compound  space group  method  remark  magnetization M [μB per atom]
cubic MnRh₃  Pm3̄m, No. 221  DFT (r2SCAN)  -  0.00
tetragonal Hf₄Os₅Ta  P4/mmm, No. 123  DFT (r2SCAN)  -  0.00
triclinic I₂PdSe  P1̄, No. 2  optB86b-vdW  -  0.00
rhombohedral yttrium(III) oxide  R3̄c, No. 167  DFT (r2SCAN)  -  0.00
hexagonal NbNi₉Sc₂  P6₃/mmc, No. 194  DFT (r2SCAN)  -  0.00
tetragonal Co₅Ga₂Mn  P4/mmm, No. 123  DFT (r2SCAN)  -  1.28
AlCTa₂ MAX phase  -  DFT (r2SCAN)  -  0.00
FeCo4Al3  R-3m  DFT (r2SCAN)  -  0.68
orthorhombic Cu₃In₄N₅Sr₈  Immm, No. 71  DFT (r2SCAN)  -  0.00
monoclinic Bi₂LiO₆Sr₂  P2₁, No. 4  DFT (r2SCAN)  -  0.00
orthorhombic CuPt₂Zr  Pmmn, No. 59  DFT (r2SCAN)  -  0.00
monoclinic CeF₇Hf  P2₁, No. 4  r2SCAN+rVV10  the magnetic order is undecided  0.11
rhombohedral yttrium(II) oxide  R3̄m, No. 166  DFT (r2SCAN)  -  0.00
TmPd2Sn  Fm-3m  r2SCAN+rVV10  4f moments left out  0.00
WC-type ZrS  P-6m2  DFT (r2SCAN)  -  0.00
rhombohedral Al₂B₂HgO₇  R32, No. 155  DFT (r2SCAN)  -  0.00
tetragonal AgAlS₄Zn₂  I4̄, No. 82  DFT (r2SCAN)  -  0.00
Ag3ZrTe4  Pm  DFT (r2SCAN)  -  0.00
Mg3Ag7Hg2  P4/mmm  DFT (r2SCAN)  -  0.00
rutile titania  P4₂/mnm, No. 136  DFT (r2SCAN)  -  0.00
monoclinic Ag₂NiO₂  C2/m, No. 12  DFT (r2SCAN)  the magnetic order is undecided  0.00
orthorhombic Cu₂FeO₄  Imma, No. 74  r2SCAN+U  -  0.00
cubic potassium hexafluoromolybdate(III)  Fm3̄m, No. 225  r2SCAN+U  the magnetic order is undecided  0.30
CaGeN  P4/nmm  r2SCAN+rVV10  -  0.00